DFT results

| Crystal | Symmetry | System | Theory | Remark | Result |
|---|---|---|---|---|---|
| Hf4PtCu | P4/mmm | - | r2SCAN-L | - | density of electronic states g(E) within roughly 0.2 eV on either side of the Fermi level 0.622 states/eV per atom |
| ZrCoNiZn | #216 | under uniaxial strain of -0.5% in the [111] direction | MS-B86bl | - | density of electronic states g(E) within roughly 0.2 eV on either side of the Fermi level 0.837 states/eV per atom; avg. Fermi velocity v_F 2.979 10⁵ m/s |
| ZrLiAg | #129 | - | LDA | - | density of electronic states g(E) within roughly 0.2 eV on either side of the Fermi level 0.471 states/eV per atom |
| WRh7 | #225 | - | rev-vdW-DF2 | - | density of electronic states g(E) within roughly 0.2 eV on either side of the Fermi level 0.952 states/eV per atom |
| Ag4Zn2Ga | Cmmm | - | r2SCAN | - | density of electronic states g(E) within roughly 0.2 eV on either side of the Fermi level 0.305 states/eV per atom |
| ScInSe2 | #194 | lattice parameters set to ScInS2 values | vdW-DF-cx | - | density of electronic states g(E) within roughly 0.2 eV on either side of the Fermi level 0.154 states/eV per atom |
| ScMnAsO | #129 | +1% biaxial strain in (001), no Poisson relaxation | r2SCAN+rVV10 | - | density of electronic states g(E) within roughly 0.2 eV on either side of the Fermi level 0.476 states/eV per atom; spin polarization near the Fermi level 20.30 %; largest single-site spin moment (m_max) 3.494 μ_B; E_strained − E_unstrained 1.690 meV per atom; mean biaxial stress (tension positive) 1.785 GPa |
| MgLaZn2In | #119 | - | TM | doubtful: the cell isn't fully relaxed | density of electronic states g(E) within roughly 0.2 eV on either side of the Fermi level 0.595 states/eV per atom |
| TiAu2Cd | #225 | - | HSE12s | - | density of electronic states g(E) within roughly 0.2 eV on either side of the Fermi level 0.451 states/eV per atom; avg. Fermi velocity v_F 6.008 10⁵ m/s |
| ordered GeS1.5Te0.5 | #156 | - | HSE12s | - | density of electronic states g(E) within roughly 0.2 eV on either side of the Fermi level 0.295 states/eV per atom |
| 3R-NbS2 | - | +1% isotropic strain within the (0001) plane | LDA+SOC | - | density of electronic states g(E) within roughly 0.2 eV on either side of the Fermi level 0.980 states/eV per atom; avg. Fermi velocity v_F 2.204 10⁵ m/s |
| ordered Hf0.5Zr0.5TiN | #6 | - | r2SCAN+SOC | - | density of electronic states g(E) within roughly 0.2 eV on either side of the Fermi level 0.440 states/eV per atom |